Within GGA-PBEsol, alpha-PbO2-type titanium dioxide (remark: without LO-TO splitting) is found to have a highest optical phonon frequency at Γ of 806 cm-1. Experimentally, TiO2 (rutile, P42/mnm) has a highest zone-centre phonon of 826.6 cm⁻¹ (B2g mode, Raman scattering).